WMoS4 (space group P-3m1) by PBE+D3(BJ) => a-axis length 3.151 Å, lattice parameter c 24.19 Å
Ru-Pt-Ni compound Ru2PtNi (space group P3m1, no. 156), (11-20) facet, 8.1 Å film by LDA => electronic DOS in a window of about ±0.2 eV centered on the Fermi energy 1.499 states/eV per atom